Si30C10O55H30 supercell representing OSG (SiCOH) with 1 terminal methyl per 3 Si, one NO molecule by r2SCAN on r2SCAN+rVV10 geometries (remark: not checked against measurements; the glass is a bond-switching model; the search can miss sites where the gas takes an electron or reacts; in some cells the gas only turns or shifts at the saddle, or the top is approximate, as no saddle converged, or the barrier is only a lower bound for its path, or a lower site may be missing) -> barrier to diffusion (highest point of the easiest path through the glass, relative to the lowest site, median over 5 cells) 0.59 eV
gas-phase dissociative ionization e⁻ + BCpCl2 → BCl2 + Cp⁺ + 2 e⁻ by PBE0-D3(BJ)//ωB97X-D3(BJ) (remark: not checked against measurements) -> thermochemical threshold energy at 0 K 11.76 eV
amorphous multicomponent oxide with In, Ga and Zn cations in a mole ratio of 3:2:1, O atom (bonded to 2 In, 1 Ga and 1 Zn; to 1 In, 1 Ga and 1 Zn without the defect; 3.67 Å from the defect) at interstitial H (charge -1; as a hydroxyl; nearest metals Ga at 2.4 Å, In at 2.8 Å, In at 2.9 Å, In at 3.1 Å and Ga at 3.1 Å) by LAK on r2SCAN geometries (remark: such values missed their lab check; a learned potential made the glass; metals trap two of the electrons, and in HSE06 such forms are almost never as stable as charge +1; includes a lasting rearrangement of the glass) -> quadrupole coupling C_Q of ¹⁷O 2.35 MHz
oxidative attack of H2O2 on the Si–Ge bond of the SiH2(GeH3)–GeH3 cluster model of SiGe in water, 3 further explicit waters, etchant at 1 mol/L, multistep oxidation by LC-ωPBE-D3(BJ)/SMD//B3LYP-D4 (remark: this method missed its lab check; in ωB97M-V/SMD it lies below a neighboring minimum, so is no barrier from that side) -> Gibbs energy of the first transition state relative to the separated reactants (Si-O forms and 2 H transfers, 25 °C) 105.9 kJ/mol
tetragonal barium titanium oxide [P4mm, #99], interstitial arsenic by r2SCAN with HSE06 band edges (remark: the perfect host is probably unstable at 0 K; a lower state may be missing; a charge may not be stable; such peaks were too low in GaN) -> emission peak if radiative (electron capture at charge +4) 0.82 eV
PO* → O* + P* on Ir(211) by harmonic transition-state theory on RPBE//rev-vdW-DF2 -> log10 of the forward rate constant in s⁻¹ (200 °C) 2.1, log10 of the forward rate constant in s⁻¹ (300 °C) 3.9, log10 of the forward rate constant in s⁻¹ (400 °C) 5.1, log10 of the backward rate constant in s⁻¹ (300 °C, per site at unit coverages) 1.2
amorphous Al2O3 with 7.2 F per nm², ligand transfer F* + SiCl4 → Cl* + SiFCl3, which hands Cl to a top Al atom (originally bonded to 2 O and 2 F), 1.11 nm² cell by transition-state theory on HSE06-D3(BJ)//r2SCAN+rVV10 (remark: r2SCAN+rVV10 missed its lab check on barriers; one patch of a glass that a learned potential made; the surface is metastable, as it has a lower form) -> log10 of the rate of crossing the barrier in s⁻¹ (from the gas at 1 Torr, per free site, 150 °C) -0.7, log10 of the rate of crossing the barrier in s⁻¹ (from the gas at 1 Torr, per free site, 250 °C) -0.4, log10 of the rate of crossing the barrier in s⁻¹ (from the gas at 1 Torr, per free site, 350 °C) -0.1, log10 of the rate constant of crossing the barrier in s⁻¹ (from the adsorbed state, 150 °C) 3.0, log10 of the rate constant of crossing the barrier in s⁻¹ (from the adsorbed state, 250 °C) 4.7, log10 of the rate constant of crossing the barrier in s⁻¹ (from the adsorbed state, 350 °C) 5.8
an extra La atom in amorphous SiO2 with one OH group to six Si, charge +3, Fermi level at mid-gap, mean over cells' lowest sites by r2SCAN+rVV10 on r2SCAN geometries (remark: not checked against measurements; the glass is a bond-switching model) -> solution energy (against bulk La) -1.40 eV, solution energy (against a free La atom) -5.62 eV
cyclo[C(CH2CH3)(SiCl3)CHCHCHCH](ads) → cyclo[C(CH2CH3)(SiCl2)CHCHCHCH](ads) + Cl(ads) over Si-terminated NiSi2 (111) by rev-vdW-DF2 (remark: this method missed its lab check) -> activation barrier from the adsorbed reactant 1.29 eV, energy of the transition state relative to the gas-phase reactant 0.35 eV
initially bare NiAl(110), after adsorbing 4.3 O per nm², 0.92 nm² cell by rev-vdW-DF2//r2SCAN+rVV10 (remark: r2SCAN+rVV10 missed its lab check on level shifts) -> work function 5.19 eV, change in work function from the unmodified surface 0.30 eV
Cu substituting for Al at the Σ3 (111)[1-10] symmetric tilt grain boundary in CsCl-type RuAl, 6.49 solute atoms per nm² by r²SCAN -> shortest Cu-Ru distance 2.64 Å, shortest Cu-Al distance 3.08 Å, Bader charge of the Cu solute 0.09 e, expansion normal to the boundary, relative to the clean one -0.03 Å
polar Pca2₁ orthorhombic Hf0.5Zr0.5O2, (001) film at -3% biaxial strain, one quasi-random Hf16Zr16O64 cell, uniform polarization reversal through the tetragonal structure by r2SCAN+rVV10 -> volume per cation site (at the transition state) 32.16 Å³, computed band gap (at the transition state) 4.8 eV